Calculated properties

Boltzmann equation in r2SCAN+U predicts that La2Ni2O5 (C2/c) (remark: without scattering by spins) has a lattice thermal conductivity anisotropy κ_max/κ_min at room temperature (r2SCAN+U, BTE) of 1.39, a κ_lat along the lowest-conductivity axis (T = 300 K, BTE, r²SCAN+U) of 2.41 W m⁻¹ K⁻¹, a Tr(κ_ph)/3 at room temperature from the phonon Boltzmann equation at the r2SCAN+U level of 2.90 W m⁻¹ K⁻¹ and an average lattice thermal conductivity at room temperature for a grain size of 50 nm (r2SCAN+U) of 2.0 W m⁻¹ K⁻¹.